First-principles data

We ran transition-state theory on optB88-vdW//r2SCAN+rVV10 on triethylaluminium adsorbed on a full inhibitor layer of (dimethylamino)trimethylsilane (bound by SiMe3(NMe2) + H* → SiC3H9* + C2H7N; 2.8 per nm²), less one molecule per cell, on amorphous SiO<sub>2</sub> with 4.1 OH/nm² (1.45 nm² supercell, gas pressure 10 Pa) (remark: not checked against measurements; one patch of a glass that a learned potential made; the slab has a lower form; with estimated vibrations) and found that its log10 θ<sub>mol</sub>,eq (fractional, non-reactive) at 250 °C is -4.0. We ran transition-state theory on r2SCAN+rVV10 on MoO2Br2 adsorbed on a full inhibitor layer of acetylacetone (enol) (bound by Hacac + NH2* → C5H7O2* + NH3; 3.4 per nm²), less one molecule per cell, on NH<sub>2</sub>/NH-terminated amorphous Si<sub>3</sub>N<sub>4</sub> (4.3 NH<sub>2</sub>/nm², 4.3 NH/nm²) (1.16 nm² supercell, gas pressure 10 Pa) (remark: not checked against measurements; one patch of a glass that a learned potential made; the slab has a lower form; with estimated vibrations) and found that its log10 θ<sub>mol</sub>,eq (fractional, non-reactive) at 400 °C is -5.8. When isopropoxodimethylaluminium adsorbed on a full inhibitor layer of bis(dimethylamino)dimethylsilane (bound by SiMe2(NMe2)2 → SiC4H12N* + C2H6N*; 1.3 per nm²) on W (110), bare (1.48 nm² supercell, gas pressure 10 Pa) is calculated with transition-state theory on optB88-vdW//r2SCAN+rVV10 (remark: not checked against measurements; with estimated vibrations), the log10 θ<sub>mol</sub>,eq (fractional, non-reactive) at 250 °C is -7.7. We ran transition-state theory on optB88-vdW//r2SCAN+rVV10 on bis(cyclopentadienyl)dimethylhafnium adsorbed on a full inhibitor layer of butanethiol (bound by BuSH + OH* → C4H9S* + H2O; 3.3 per nm²) on amorphous HfO<sub>2</sub> with 6.7 OH/nm² (1.19 nm² supercell, gas pressure 10 Pa) (remark: not checked against measurements; one patch of a glass that a learned potential made; with estimated vibrations) and found that its log10 θ<sub>mol</sub>,eq (fractional, non-reactive) at 250 °C is -5.8. When (2,4-dimethylpentadienyl)(ethylcyclopentadienyl)ruthenium adsorbed on a full inhibitor layer of pyridine (bound by pyridine → pyridine*; 2.5 per nm²) on Ru (0001), bare (1.57 nm² supercell, gas pressure 10 Pa) is calculated with transition-state theory on r2SCAN+rVV10 (remark: not checked against measurements; with estimated vibrations), the log10 θ<sub>mol</sub>,eq (fractional, non-reactive) at 250 °C is -7.4. We ran transition-state theory on optB88-vdW//r2SCAN+rVV10 on MoO2Cl2 adsorbed on a full inhibitor layer of phenol (bound by phenol + OH* → C6H5O* + H2O; 3.6 per nm²) on amorphous Al<sub>2</sub>O<sub>3</sub> with 7.2 OH/nm² (1.11 nm² supercell, gas pressure 10 Pa) (remark: not checked against measurements; one patch of a glass that a learned potential made; the slab has a lower form; with estimated vibrations) and found that its log10 θ<sub>mol</sub>,eq (fractional, non-reactive) at 400 °C is -8.2. We ran transition-state theory on HSE06-D3(BJ)//r2SCAN+rVV10 on MoCl5 adsorbed on a full inhibitor layer of (dimethylamino)trimethylsilane (bound by SiMe3(NMe2) + H* → SiC3H9* + C2H7N; 3.4 per nm²), less one molecule per cell, on amorphous TiO<sub>2</sub> with 4.1 OH/nm² (1.46 nm² supercell, gas pressure 10 Pa) (remark: not checked against measurements; one patch of a glass that a learned potential made; with estimated vibrations) and found that its log10 θ<sub>mol</sub>,eq (fractional, non-reactive) at 400 °C is -7.2. We ran transition-state theory on optB88-vdW//r2SCAN+rVV10 on dicarbonyl(methylcyclopentadienyl)(nitrosyl)molybdenum adsorbed on a full inhibitor layer of acetylacetone (enol) (bound by Hacac → C5H7O2* + ½ H2; 3.4 per nm²) on bare TiN(100) (1.78 nm² cell, gas at 10 Pa) (remark: not checked against measurements; its electronic state is in doubt; with estimated vibrations) and found that its log10 θ<sub>mol</sub>,eq (fractional, non-reactive) at 250 °C is -8.3. When tricarbonyl(trimethylenemethane)ruthenium adsorbed on a full inhibitor layer of acetylacetone (enol) (bound by Hacac + OH* → C5H7O2* + H2O; 3.0 per nm²) on hydroxylated m-ZrO<sub>2</sub>(-111), bridging OH coverage 4.5 nm⁻² (1.33 nm² supercell, gas pressure 10 Pa) is calculated with transition-state theory on r2SCAN+rVV10 (remark: not checked against measurements; with estimated vibrations), the log10 θ<sub>mol</sub>,eq (fractional, non-reactive) at 250 °C is -9.9. When (dimethylamino)trimethylsilane adsorbed on bare WC(0001), ending in W (0.88 nm² cell, gas at 10 Pa) is calculated with transition-state theory on rev-vdW-DF2//r2SCAN+rVV10 (remark: not checked against measurements; a lower, reacted state exists), the log10 θ<sub>mol</sub>,eq (fractional, non-reactive) at 250 °C is -4.4. We ran transition-state theory on rev-vdW-DF2//r2SCAN+rVV10 on (cyclopentadienyl)tris(dimethylamido)hafnium adsorbed on a full inhibitor layer of acetic acid (bound by AcOH → C2H3O2* + ½ H2; 6.7 per nm²) on Cu (111), bare (1.48 nm² supercell, gas pressure 10 Pa) (remark: not checked against measurements; with estimated vibrations) and found that its log10 θ<sub>mol</sub>,eq (fractional, non-reactive) at 250 °C is -11.3. When diethyl disulfide adsorbed on Mo (110), bare (1.12 nm² supercell, gas pressure 10 Pa) is calculated with transition-state theory on rev-vdW-DF2//r2SCAN+rVV10 (remark: this method missed its lab check on desorption), the log10 θ<sub>mol</sub>,eq (fractional, non-reactive) at 250 °C is 0.0. We ran transition-state theory on r2SCAN+rVV10 on methoxo(methyl)bis(methylcyclopentadienyl)hafnium adsorbed on Si(100)-(2×1), with one H on each dimer atom (1.18 nm² cell, gas at 10 Pa) (remark: not checked against measurements) and found that its log10 θ<sub>mol</sub>,eq (fractional, non-reactive) at 250 °C is -9.1. When bis(ethylcyclopentadienyl)ruthenium adsorbed on a full inhibitor layer of acetylacetone (enol) (bound by Hacac + OH* → C5H7O2* + H2O; 3.1 per nm²) on amorphous Ta2O5 with 4.7 OH per nm² (1.27 nm² cell, gas at 10 Pa) is calculated with transition-state theory on optB88-vdW//r2SCAN+rVV10 (remark: not checked against measurements; crowded by its periodic images; one patch of a glass that a learned potential made; the slab has a lower form; with estimated vibrations), the log10 θ<sub>mol</sub>,eq (fractional, non-reactive) at 250 °C is -3.8.